Relaxed structures from a DFT study of a 3-layer stack of α-In2Se3-type In2S3 (fourfold side down) in AbBcA BaAcB AbBcA stacking; sites lettered from the bottom, anions in capitals

They can include metastable forms, forms that only their symmetry keeps from distorting, and reference structures, such as a clean host or a free molecule. Many lattices were held, and may come from another functional.

A free-standing sheet (6 In and 9 S atoms), relaxed in r2SCAN+rVV10:
15
Lattice="3.3495 -1.9338 0 3.3495 1.9338 0 0 0 40" pbc="T T F"
S 0 0 7.479
In 2.233 0 8.618
S 2.233 0 11.011
In 4.466 0 12.624
S 0 0 13.838
S 2.233 0 16.835
In 0 0 17.962
S 0 0 20.356
In 4.466 0 21.965
S 2.233 0 23.18
S 0 0 26.174
In 2.233 0 27.301
S 2.233 0 29.695
In 4.466 0 31.313
S 0 0 32.528

A free-standing sheet (6 In and 9 S atoms), relaxed in rev-vdW-DF2:
15
Lattice="3.3693 -1.9453 0 3.3693 1.9453 0 0 0 40" pbc="T T F"
S 0 0 7.474
In 2.246 0 8.631
S 2.246 0 11.048
In 4.492 0 12.655
S 0 0 13.89
S 2.246 0 16.803
In 0 0 17.951
S 0 0 20.369
In 4.492 0 21.973
S 2.246 0 23.209
S 0 0 26.121
In 2.246 0 27.269
S 2.246 0 29.687
In 4.492 0 31.301
S 0 0 32.536

A free-standing sheet (6 In and 9 S atoms), relaxed in optB86b-vdW:
15
Lattice="3.3621 -1.9411 0 3.3621 1.9411 0 0 0 40" pbc="T T F"
S 0 0 7.466
In 2.241 0 8.626
S 2.241 0 11.04
In 4.483 0 12.649
S 0 0 13.885
S 2.241 0 16.802
In 0 0 17.953
S 0 0 20.368
In 4.483 0 21.973
S 2.241 0 23.211
S 0 0 26.126
In 2.241 0 27.277
S 2.241 0 29.692
In 4.483 0 31.306
S 0 0 32.544

A free-standing sheet (6 In and 9 S atoms), relaxed in LDA:
15
Lattice="3.3121 -1.9122 0 3.3121 1.9122 0 0 0 40" pbc="T T F"
S 0 0 7.742
In 2.208 0 8.882
S 2.208 0 11.266
In 4.416 0 12.838
S 0 0 14.061
S 2.208 0 16.852
In 0 0 17.985
S 0 0 20.37
In 4.416 0 21.938
S 2.208 0 23.163
S 0 0 25.952
In 2.208 0 27.085
S 2.208 0 29.47
In 4.416 0 31.049
S 0 0 32.269
